First-principles data

Q: What does LAK on r²SCAN geometries give for an O atom (bonded to 1 In and 2 Ga; 3.46 Å from the defect) at an O vacancy holding one H (charge +1; as H on metal; the missing O was bonded to 1 In and 3 Ga; nearest metals Ga at 2.1 Å, Ga at 2.1 Å, In at 2.2 Å, Ga at 2.4 Å and Ga at 3.2 Å) in amorphous In-Ga oxide (In:Ga = 1:2) (remark: such values missed their lab check; a learned potential made the glass)?
A: The quadrupole coupling C_Q of ¹⁷O is 5.11 MHz.

Task: estimate the DFT (r2SCAN) result for the H_{i}-O_{i} complex in monoclinic Ga1 In1 O4 Zn1 (P2/m) (row arrangement of Ga and Zn, net charge +1, at the O position 1.94 Å from 1 Ga and 2.21 to 2.23 Å from 3 In) (remark: such values missed their lab check, which had only other elements).
Answer: initial-state Ga 2p binding-energy shift from the perfect crystal (one atom 1.8 Å from the defect's centre) 0.59 eV, initial-state In 3d binding-energy shift from the perfect crystal (one atom 2.6 Å from the defect's centre) 0.42 eV, initial-state Ga 2p binding-energy shift from the perfect crystal (one atom 2.9 Å from the defect's centre) 0.60 eV, initial-state In 3d binding-energy shift from the perfect crystal (one atom 3.0 Å from the defect's centre) 0.21 eV, initial-state In 3d binding-energy shift from the perfect crystal (one atom 3.2 Å from the defect's centre) 0.26 eV and initial-state Zn 2p binding-energy shift from the perfect crystal (one atom 3.2 Å from the defect's centre) 0.64 eV

Q: What does ωB97M-V//ωB97X-D3(BJ) give for gas-phase bond cleavage of the TeH cation yielding Te + H⁺ (remark: not checked against measurements)?
A: The dissociation energy at 0 K is 7.12 eV.

Task: estimate the r²SCAN+rVV10 result for methanesulfonic acid adsorbed on a-SiO2 with a surface OH coverage of 4.1 per nm² (1.45 nm² surface unit cell) (remark: one patch of a glass that a learned potential made; the slab has a lower form).
Answer: change in the cell's dipole moment on adsorption (positive if its positive end points outward) -0.35 e Å, zero-point correction to the adsorption energy 0.06 eV and harmonic entropy of adsorption (250 °C, 1 bar) -193 J/(mol K)

Q: What does r²SCAN+rVV10//rev-vdW-DF2 give for the reaction TaF4* → TaF3* + F* on Al-terminated Al3Ta(110) (remark: the same calculation in rev-vdW-DF2 missed its lab check)?
A: The activation barrier from the adsorbed reactant is 0.60 eV.

Q: What does rev-vdW-DF2 give for a 5-atom Cu cluster on the β-Si3N4(10-10) surface terminated by 4.5 NH2 and 4.5 NH per nm² (most stable structure located, not reacted with the substrate) (remark: the same calculation in r2SCAN+rVV10 missed its lab check)?
A: The energy per atom relative to the bulk metal is 1.36 eV, the binding energy per atom against free atoms (positive if bound) is 2.24 eV and the energy to split into adsorbed clusters of 3 and 2 atoms is 1.05 eV.

Q: What does PBEsol + Boltzmann transport with a constant relaxation time give for FeB-type TiB (relaxed using the r2SCAN functional, b the shortest axis and a the longest) (remark: the same calculation in r2SCAN missed its lab check on Hall coefficients for a constant mean free path; so anisotropic that a polycrystal's value can lie far from the mean)?
A: The ordinary weak-field Hall coefficient at 295 K (negative if electron-like) (field along a) is 0.557 ×10⁻¹⁰ m³/C, the ordinary weak-field Hall coefficient at 295 K (negative if electron-like) (field along b) is 2.66 ×10⁻¹⁰ m³/C, the ordinary weak-field Hall coefficient at 295 K (negative if electron-like) (field along c) is 0.681 ×10⁻¹⁰ m³/C and the ordinary weak-field Hall coefficient at 295 K (negative if electron-like) (averaged over directions) is 1.30 ×10⁻¹⁰ m³/C.

Q: What does r²SCAN with half a core hole give for an O atom (neighbours Zn at 1.88 Å (which has 4 O), Zn at 1.99 Å (4 O), Zn at 2.03 Å (4 O), Zn at 2.09 Å (4 O); 3.8 Å from the defect) at an O vacancy (charge 0; the missing O was bonded to 2 Ga and 2 Zn; nearest metals Ga at 1.4 Å, Ga at 1.6 Å, Zn at 2.1 Å, Zn at 2.5 Å and Zn at 3.3 Å) in amorphous mixed oxide of indium, gallium and zinc in the atomic proportions 1:3:6 (remark: such values missed their lab check; a learned potential made the glass)?
A: The shift of the onset of the O K-edge absorption (relative to the same atom without the defect) is 0.04 eV and the shift of the centroid of the O K-edge absorption (relative to the same atom without the defect) is 0.15 eV.

Q: What does rev-vdW-DF2//r²SCAN+rVV10 give for the reaction N (adatom) + Si (top layer) → N (top layer) + Si (adatom) (an adatom's exchange into the top layer) on 2×1 reconstruction of the clean Si(001) surface (surface cell area 2.36 nm²) (remark: not checked against measurements; a bare dimer is flat rather than buckled in some state)?
A: The reaction energy is 0.54 eV and the reaction energy (to the product, at the best site found) is 0.25 eV.

Q: What does HSE06//r²SCAN+rVV10 give for the reaction H(surface) + 1/2 Br2(g) → Br(surface) + 1/2 H2(g) on Si0.5Ge0.5(100)-(2×1) surface with one H on each dimer atom, after Br has replaced 4.9 H per nm² (surface unit cell of 1.23 nm²) (remark: r2SCAN+rVV10 missed its lab check on metals; one random arrangement of the alloy)?
A: The mean reaction energy (from zero up to this coverage) is -1.19 eV.

Q: What does rev-vdW-DF2 give for Al(dmap)(CH3) adsorbed on Cu(111) (dmap: 1-dimethylamino-2-propoxide) (remark: this method missed its lab check)?
A: The formation energy (against Al(s), CH4(g), H2O(g), NH3(g) and H2(g)) is 2.50 eV.

Q: What does ωB97M-V//ωB97X-D3(BJ) give for the gas-phase ligand exchange Rh(acac)3 + AlH3 → RhH(acac)2 + AlH2(acac) (acac: acetylacetonate) (remark: not checked against measurements)?
A: The reaction enthalpy at 298 K is -194.4 kJ/mol, the Gibbs energy of reaction at 100 °C and 1 bar is -211.7 kJ/mol, the Gibbs energy of reaction at 200 °C and 1 bar is -217.2 kJ/mol, the Gibbs energy of reaction at 300 °C and 1 bar is -222.8 kJ/mol and the Gibbs energy of reaction at 400 °C and 1 bar is -228.6 kJ/mol.

Q: What does HSE06 on r²SCAN geometries give for an In atom (bonded to 6 O at 2.11 to 2.33 Å) in amorphous mixed oxide of indium, gallium and zinc in the atomic proportions 3:1:2 (melt-quench model no. 3, without defects) (remark: such values missed their lab check, which had only other elements; a learned potential made the glass)?
A: The quadrupole coupling C_Q of ¹¹⁵In is -174 MHz.

Task: estimate the hybrid DFT (HSE06) result for Cl_{i} in zinc-blende SiC (remark: a lower state may be missing; this method missed its lab check).
Answer: highest stable charge 1 e and lowest stable charge 0.00 e

Q: What does DFT (r2SCAN) give for interstitial O in WC (P-6m2) (most stable site, O next to 3 W and 6 C)?
A: The shortest O-W distance is 1.86 Å, the shortest O-C distance is 2.31 Å and the distance of O from the nearest ideal W site is 1.68 Å.

Q: What does r²SCAN ΔSCF on r²SCAN+rVV10 geometries give for a surface O atom (bonded to 2 H and Al; donating an H bond to Cl, donating an H bond to O; 0.1 Å above the adsorbate-free surface's top heavy atom) beside reacted HCl (split into Cl (with no bond to the surface) and H (on O)) on AlN(10-10) fully covered with Al-OH and N-H groups (one OH per top Al, one H per top N) (surface coverage 1.08 nm⁻²) (remark: its lab check passed, but had no case like this; the surface is metastable, as it has a lower form; other products may be lower)?
A: The core-level O 1s binding energy (from the vacuum level of the adsorbate-free surface, calibrated to one measured line) is 538.39 eV.

Q: What does ωB97X-D3(BJ) give for gaseous AlMe (name: methylaluminium)?
A: The Al-C distance is 1.986 Å.

Task: estimate the HSE06 on r²SCAN geometries result for a Zn atom (bonded to 4 O; 2.68 Å from the defect) at an O vacancy holding one H (charge +1; as H on metal; the missing O was bonded to 1 In and 3 Zn; nearest metals Zn at 1.7 Å, In at 2.1 Å, Zn at 2.2 Å, Zn at 2.5 Å and Zn at 3.1 Å) in amorphous InZnO_x (In/Zn = 1/3) (remark: such values missed their lab check; a learned potential made the glass).
Answer: quadrupole coupling C_Q of ⁶⁷Zn 15.2 MHz

Task: estimate the r²SCAN+rVV10 result for ClF3 on bare beta-Ga2O3(010) (coverage 0.73 per nm², reacted: split into Cl (on O) and 3 × F (on Ga), 3 Cl-F bonds opened) (remark: not checked against measurements; the surface is metastable, as it has a lower form; other products may be lower).
Answer: reactive adsorption energy from the gas (negative if exothermic) -6.55 eV

Task: estimate the rev-vdW-DF2 result for HfCp(NMe2)3 adsorbed on bare TiN(111), ending in Ti (molecular adsorption, coverage 0.68 nm⁻²) (remark: the same calculation in r2SCAN+rVV10 missed its lab check; partly dissociated, with a bond stretched by over 18%; at best metastable, as a reacted form is lower in r2SCAN+rVV10).
Answer: adsorption energy (negative if bound) -3.33 eV

Q: What does ωB97M-V/SMD//B3LYP-D4 give for the aqueous cleavage of the In-As bond of InCl2(H2O)-AsH2 (a cluster model of InAs) by water (3 further explicit waters, in pure water, hydrolysis) (remark: this method missed its lab check; the change with temperature is unreliable; the metal has fewer neighbors than in many solids, so may react far more easily than its film; the metal may hold too few waters; ωB97M-V's barriers on metals are below measured ones)?
A: The Gibbs energy barrier at 80 °C (largest rise from the reactants or any minimum reached first) is 102.1 kJ/mol, the log10 of the Eyring rate per bond in s⁻¹ (80 °C, in pure water) is -2.2, the Gibbs energy barrier at 160 °C (largest rise from the reactants or any minimum reached first) is 116.6 kJ/mol and the log10 of the Eyring rate per bond in s⁻¹ (160 °C, in pure water) is -1.1.

Q: What does RPBE ΔSCF on r²SCAN+rVV10 geometries give for an O atom (in C2H2F3O2; bonded to C, and to 3 Ru of the surface) of reacted CF3COOH (turned into C2H2F3O2 (with H from the slab, on Ru)) on Ru(0001) with 1 ML of H in fcc sites (surface coverage 0.99 nm⁻²) (remark: its lab check passed, but had no case like this; other products may be lower)?
A: The core-level O 1s binding energy (from the Fermi level, calibrated to one measured line) is 531.33 eV.

Task: estimate the r²SCAN+rVV10 result for Rh/1H-MoSe2 monolayer with one upper-face Se monovacancy (one Rh atom, no substrate) (transition-state structure for through-plane migration across the sheet).
Answer: height above the sheet's mid-plane -1.09 Å, Bader charge of Rh -0.24 e, Hirshfeld moment of Rh 0.17 μB, net spin moment 1 μB, shortest Rh-Mo distance 2.21 Å and shortest Rh-Se distance 2.33 Å

Q: What does DD-RSH-CAM give for Ni_{i} in t-HfO2 (remark: a lower state may be missing; this method missed its lab check on levels)?
A: The zero phonon line (hole capture at charge +1) is 5.26 eV, the relaxation energy (hole capture at charge +1) is 1.59 eV, the mean phonon energy (hole capture at charge +1) is 54 meV, the lower bound on the Huang Rhys factor (hole capture at charge +1) is 29.4, the classical barrier to nonradiative capture (hole capture at charge +1) is 2.11 eV and the emission peak if radiative (hole capture at charge +1) is 3.67 eV.